Formula; System; Method; Remark; ⁶⁷Zn quadrupolar coupling constant C_Q [MHz]; Quadrupolar asymmetry
amorphous InGaZnO4; "Zn atom (with a share of the trapped electrons; neighbours O at 2.10, 2.12, 2.15 and 2.20 Å; nearest metal In at 2.86 Å; 2.15 Å from the defect) at an O vacancy holding one H (charge -1; as H on metal; the missing O was bonded to 1 In, 1 Ga and 1 Zn; nearest metals In at 1.9 Å, Ga at 2.1 Å, Zn at 2.1 Å, Ga at 2.8 Å and Ga at 3.2 Å)"; DFT (r2SCAN); "such values missed their lab check; a learned potential made the glass; it may ionize in a larger cell; metals trap two of the electrons, and in HSE06 such forms are almost never as stable as charge +1"; 13.2; 0.23